crystal, symmetry, functional, ΔHf [eV per atom]
Ba3Ir2O9, R-3m, r2SCAN meta-GGA, -1.90